DFT results

At the HSE06 level, Mg2InSbTe2 [P3m1] (carriers: holes) shows a hole mass in HSE06, in the lightest direction of 0.15 mₑ, an assured density-of-states mass of the holes in HSE06 of 0.52 mₑ, a complexity factor of the holes in HSE06 of 3.5, an assured complexity factor of the holes in HSE06 of 3.5 and a least vertical distance from the holes' band to the next, near its edge, in HSE06 of 0.28 eV.

At the HSE06 level, trimagnesium diarsenide [Fdd2] (carriers: both) shows a least vertical distance from the electrons' band to the next, near its edge, in HSE06, up to 5 eV of 0.23 eV, a hole mass in HSE06, in the lightest direction of 0.43 mₑ, a hole mass in HSE06, in the heaviest direction of 0.76 mₑ, an assured density-of-states mass of the holes in HSE06 of 0.55 mₑ, a complexity factor of the holes in HSE06 of 0.9 and an assured complexity factor of the holes in HSE06 of 0.9.